Simulation summary

formula	symmetry	functional	remark	phonon-limited electrical resistivity along a at 295 K [μΩ·cm]	electron-phonon resistivity at 295 K along [001] [μΩ·cm]	phonon-limited electrical resistivity at 295 K from the direction-averaged conductivity [μΩ·cm]	electron mean free path λ at 295 K, from the ρλ product and the phonon-limited resistivity [nm]
B11 ZrAg	#129	PBEsol + Boltzmann transport with electron-phonon scattering	the same calculation in r2SCAN missed its lab check	13.8	15.5	14.3	8.93